When bis(tert-butylimido)bis(dimethylamido)molybdenum adsorbed on a full inhibitor layer of trimethoxy(propyl)silane (bound by Si(nPr)(OMe)3 → SiC5H13O2* + CH2O* + ½ H2; 2.0 per nm²) on bare Mo(110) (1.54 nm² cell) is calculated with r²SCAN+rVV10 (remark: not checked against measurements), the adsorption energy of the intact molecule, negative when bound is -0.90 eV. When the reaction O-[C3H9Si]* + MoO2Br2 → O-MoO2Br* + [C3H9Si]Br at a full inhibitor layer of (dimethylamino)trimethylsilane (bound by SiMe3(NMe2) + H* → SiC3H9* + C2H7N; 2.7 per nm²), less one molecule per cell, on a-Al₂O₃ with an OH site density of 7.2 sites/nm² (1.11 nm² periodic slab model) is calculated with HSE06-D3(BJ)//r²SCAN+rVV10 (remark: not checked against measurements; one patch of a glass that a learned potential made; the slab has a lower form), the ETS relative to the separated reactants is -0.01 eV, the activation barrier from the adsorbed state is 1.60 eV, the final-state energy with products adsorbed, relative to reactants at infinite separation is -1.12 eV and the overall reaction energy, separated reactants to separated products is -0.43 eV. When inward diffusion of O at the ferromagnetic Co(0001) surface (2.1 O atoms/nm², from its most stable site on the surface to that up to 2.15 Å deep) is calculated with rev-vdW-DF2, the overall energy barrier without zero-point correction is 2.57 eV, the shift in activation energy due to zero-point vibrations is 0 eV and the pre-exp. factor (300 °C) is 5.2e+12 s⁻¹. We ran rev-vdW-DF2//r²SCAN+rVV10 on the removal of one surface atom as CuCl(g) on initially bare Cu(111), after adsorbing 9.1 Cl per nm² (0.66 nm² cell) (remark: not checked against measurements; an upper bound) and found that its removal energy of the most easily removed site found, with surface species providing any ligands is 1.94 eV. When the aqueous conversion of [Y(HO2)2(H2O)5]⁺ (distorted tricapped trigonal prismatic, singlet, ligand bound by 2 O and 2 OH, protonated at coordinated O ×2) to [Y(HO2)2(H2O)6]⁺ (capped square antiprismatic, singlet, ligand bound by 2 O and 1 OH, protonated at O and coordinated O) (balanced by liquid water; ligand, in any protonation state: peroxide) is calculated with LC-ωPBE-D3(BJ)/SMD//B3LYP-D4 with no outer waters (remark: not checked against measurements), the ΔG° at 25 °C is 18.8 kJ/mol. We ran r²SCAN-D4//ωB97X-D3(BJ) on the gas-phase dissociative electron attachment e⁻ + BMe3(NCMe) → BMe2(NCMe) + CH3⁻ (NCMe: acetonitrile) (remark: not checked against measurements) and found that its thermodynamic energy threshold E_thr at 0 K is 2.38 eV. When rutile TiO₂ with 1 Al_Ti and 1 H_i per 8-f.u. cell (coherent epitaxial (101) film on SnO₂, most stable of the arrangements tested, P1 structure, in the ideal rutile frame) is calculated with LDA (remark: the same calculation in r2SCAN+rVV10 missed its lab check; for one orientation of the dopants; the cell is polar, so this may be a frozen ferroelectric's response; r2SCAN+rVV10 missed a lab check of how strain shifts anatase's soft mode; undoped rutile TiO2 comes out much too soft), the frequency of the a-polarised soft phonon is 68 1/cm, the wavenumber of the soft transverse optical phonon polarised along b is 97 1/cm, the frequency of the soft mode polarized along c is 68 1/cm, the relative contribution of the soft mode to the lattice dielectric constant along a is 0.29, the fractional soft-mode contribution to ε_ion along b is 0.20 and the fractional soft-mode contribution to ε_ion along c is 0.23. When C on O's site next to Mg on Si's site in alpha-quartz SiO2 (P3221) (charge 0, spin 1, about C1 symmetry, nucleus: O with 2 Si at 1.62 Å, 2.97 Å from the atom with the most spin) is calculated with HSE (remark: the ground state is unsure), the a_iso(¹⁷O) is -8.38 MHz, the ¹⁷O anisotropic hfi parameter (A∥ − a)/2 is -1.01 MHz, the e²qQ/h for ¹⁷O is -5.98 MHz, the η is 0.12, the atomic spin population (Voronoi partitioning) is 0.015 electrons and the atomic s spin population ρs (PAW sphere) is 0.002 electrons. When hexagonal GaN (P6₃mc, No. 186) (B4 structure, shear plane (0001), shear direction [11̄00], other stresses relaxed to a constant 2 GPa hydrostatic tension, stress and strain as increments from the hydrostatic state) is calculated with RPBE, the τ_true at shear strain γ = 1.4% is 1.20 GPa, the τ_true at shear strain γ = 3.5% is 3.01 GPa, the τ_true at shear strain γ = 7% is 5.92 GPa, the τ_true at shear strain γ = 10.5% is 8.66 GPa, the τ_true at shear strain γ = 14% is 11.1 GPa and the τ_true at shear strain γ = 17.5% is 13.3 GPa. When an In atom (neighbours O at 2.09, 2.14, 2.22, 2.22, 2.26 and 2.27 Å; nearest metal In at 3.26 Å) in a-In-Ga-O (cation ratio In:Ga = 1:1) (no defects, quench #3) is calculated with r²SCAN (remark: not checked against measurements; a learned potential made the glass), the initial-state ΔBE(In 1s) vs. the In mean in the defect-free film is -0.19 eV. When an O atom (bonded to 3 In and 1 Zn; to 2 In and 2 Zn without the defect; 2.83 Å from the defect) at an O vacancy holding one H (charge -1; as H on metal; the missing O was bonded to 2 In and 1 Zn; nearest metals In at 1.9 Å, In at 2.0 Å, In at 2.6 Å, Ga at 3.2 Å and Ga at 3.3 Å) in amorphous InGaZnO4 (cooled at 270 K/ps) is calculated with LAK on r²SCAN geometries (remark: such values missed their lab check; a learned potential made the glass; metals trap two of the electrons, and in HSE06 such forms are almost never as stable as charge +1; includes a lasting rearrangement of the glass), the ¹⁷O quadrupole coupling constant (C_Q) is 3.63 MHz. We ran PBEsol ΔSCF on HSE06 geometries on an O atom (bonded to 1 Si at 1.55 Å; 2.9 Å from the defect's centre; 3.7 Å into the amorphous SiO2 from the interface) at a Si dangling bond (backed by three O) with added O (charge -1; 3.0 Å into the amorphous SiO2 from the interface) in a stack of SiO₂ film on the Si(001) substrate (remark: atoms' shifts narrowly missed their lab check; one small model of the interface; a bond of the stack has broken) and found that its O 1s BE shift (reference: mean peak position inside the amorphous SiO₂, defect absent) is -4.03 eV, its initial-state term of the O 1s XPS chemical shift, measured from the mean peak position within the amorphous SiO₂ layer of the model without the defect is -3.48 eV and its final-state contribution to the O 1s core-level shift relative to the mean line inside defect-free amorphous SiO₂ is -0.55 eV. When a pair of neutral N and Hf atoms in vacuum (energies in the center-of-mass system, collision at zero impact parameter, lowest state found) is calculated with scalar-relativistic CCSD(T) (remark: not checked against measurements; lacks spin-orbit coupling, which matters here), the minimum approach distance at an energy of 1 eV is 1.337 Å, the minimum approach distance at an energy of 3 eV is 1.297 Å, the minimum approach distance at an energy of 10 eV is 1.198 Å and the minimum approach distance at an energy of 30 eV is 1.048 Å. When Y on C's site in C (Fd-3m) (charge -1, no free-carrier scattering, 1e20 defects/cm³) is calculated with HSE06 (partly with r²SCAN force constants) + T-matrix and Boltzmann transport (remark: the same calculation in r2SCAN missed its lab check on dopants that give free carriers; from a small supercell, whose images affect the defect strongly), the suppression of the phonon thermal conductivity at room temperature is 84 % and the extra thermal resistivity at room temperature is 2.0 m K/kW. We ran r²SCAN + a Boltzmann size-effect model on orthorhombic MgAlSi (Pnma, No. 62) ((110) single crystal, transport along [11̄0], fully diffuse surface scattering (p = 0)) (remark: not checked against measurements; its bulk resistivity comes from a calculation that missed its lab check) and found that its thin-film resistivity at 295 K and 5 nm thickness is 66.4 micro-ohm cm, its thin-film resistivity at 295 K and 10 nm thickness is 47.7 micro-ohm cm and its thin-film resistivity at 295 K and 20 nm thickness is 37.7 micro-ohm cm. We ran HSE on a carbon atom occupying an oxygen lattice site complexed with a carbon atom occupying an oxygen lattice site in β-Ga₂O₃ (charge -1, spin 1/2, on the O site with 3 Ga at a mean 1.87 Å and the O site with 3 Ga at a mean 1.87 Å, about C2h symmetry, nucleus: O with 3 Ga at 1.85 to 1.94 Å, 3.39 Å from the atom with the most spin, mean of 4 alike) and found that its a_iso(¹⁷O) is -2.13 MHz, its ¹⁷O anisotropic hfi parameter (A∥ − a)/2 is -1.41 MHz, its e²qQ/h for ¹⁷O is 5.31 MHz, its η is 0.40, its atomic spin population (Voronoi partitioning) is 0.007 electrons and its p contribution to the site's PAW-sphere spin magnetisation is 0.005 electrons. When the fourth intermediate in the aqueous cleavage of the Si-O bond of SiF2-O in the ring SiF2O(SiH2O)3 (a cluster model of SiO2) by HF (3 further explicit waters, etchant at 1 mol/L, associative path; at this point: adduct) is calculated with ωB97M-V/SMD//B3LYP-D4, the Wiberg bond order between the central Si and the leaving O is 0.36, the IAO partial charge of the central Si is 1.95 e and the IAO atomic charge on the departing O atom is -0.84 e. We ran HSE on N on O's site in amorphous In-Zn oxide (In:Zn = 1:2) (at an O site originally bonded to Zn at 1.95 Å, Zn at 1.98 Å, In at 2.17 Å, In at 2.28 Å, Fermi level at the conduction band minimum, against ½N2 and ½O2) (remark: a learned potential made the glass; not checked against measurements, and a related check on crystals missed; a single hole may be bound too weakly; one site in one model) and found that its defect formation energy, q = 0 is 4.77 eV. We ran scalar-relativistic Hartree-Fock on an isolated pair of neutral Be and Sn atoms (lowest electronic state found, relative to the separate atoms) (remark: not checked against measurements) and found that its energy relative to the separated atoms at R = 0.4 Å is 815.4 eV, its energy relative to the separated atoms at R = 0.45 Å is 604.0 eV, its energy relative to the separated atoms at R = 0.5 Å is 461.4 eV, its energy relative to the separated atoms at R = 0.6 Å is 278.4 eV, its energy relative to the separated atoms at R = 0.7 Å is 167.7 eV and its energy relative to the separated atoms at R = 0.8 Å is 103.9 eV. We ran HSE06-D3(BJ)//r²SCAN+rVV10 on the etch step (*N)3Si(NH2) + H2O(g) → (*N)3Si(OH) + NH3(g) (H2O replacing NH2) on NH₂/NH-terminated a-Si₃N₄ (4.3 NH₂ nm⁻², 4.3 NH nm⁻²) (surface Si with pre-reaction bonds to N of 1.73, 1.73, 1.79 and 1.79 Å, of which the 1.73 Å one breaks, lateral cell area 1.16 nm²) (remark: its edge-sharing tetrahedra may be unusually reactive; one patch of a glass that a learned potential made; one site of one small amorphous model; the surface is metastable, as it has a lower form) and found that its computed Eg (thin slab with surface states, after the step, any gaseous product desorbed) is 4.43 eV, its highest occupied energy level of the slab relative to vacuum after the reaction step and removal of any gaseous product is -5.32 eV and its slab LUMO energy vs. vacuum after reaction, with any gas-phase product removed is -0.88 eV. When an N atom (in C6H18N3Si; bonded to 2 C and Si) of reacted SiH(NMe2)3 (split into C6H18N3Si (on Rh) and H (on Rh)) on adsorbate-free Rh(111) (coverage 1.01 × 10¹⁴ cm⁻²) is calculated with PBEsol ΔSCF on r²SCAN+rVV10 geometries (remark: not checked against measurements; other products may be lower; the hole is probably overscreened in this small cell), the ΔEB(N 1s) relative to gas-phase 3DMAS (N bound to 2 C and Si), with Φ of the adsorbate-free surface added to the adsorbate's EB is -0.19 eV. When AlH₂(a) → AlH(a) + H(a) on the W(110) facet is calculated with rev-vdW-DF2 (remark: this method missed its lab check), the activation energy (Ea) relative to the adsorbed reactant state is 0.08 eV. When interstitial F at the coincidence interface of RuAl(110) with N-terminated TiN(111) (1.64 nm² of interface per solute atom, surface cell ratio 13:21, relative rotation 11.3°, residual TiN strain 1.7% / -1.2%) is calculated with GGA-PBEsol (remark: the same calculation in r2SCAN missed its lab check; an idealized interface, with no sites tried inside the TiN; a lower, rearranged form isn't counted), the solute-induced change in the work of separation per solute atom in the Rice-Wang model, solute on the TiN side after fracture (negative = embrittling) is -2.61 eV. When carbon at an interstitial site in wurtzite AlN (P6₃mc, No. 186) (charge +3, spin 1/2, about C3v symmetry, nucleus: Al with 4 N at 1.81 to 1.94 Å and 1 C at 2.24 Å, 2.24 Å from the atom with the most spin, mean of 3 alike) is calculated with HSE (remark: this charge is never the stable one; a lower, rearranged state exists; the sign means little, as η is near 1), the e²qQ/h of ²⁷Al is -14.3 MHz and the η is 0.99.